First-principles data

crystal & space group & system & method & strain energy per atom [meV atom⁻¹] & half-trace of the in-plane stress tensor (compression negative) [GPa] \\
\hline
Co4 Mo1 Pt1 & F$\bar{4}$3m, cubic & biaxial ε$_∥$ = +3%, (001) plane & EAM (force field) & 15.98 & 6.447 \\
CuAu-ordered Ga$_2$PAs & P$\bar{4}$m2, tetragonal & biaxial ε$_∥$ = -2%, (001) plane & r2SCAN+rVV10 & 8.100 & -2.918 \\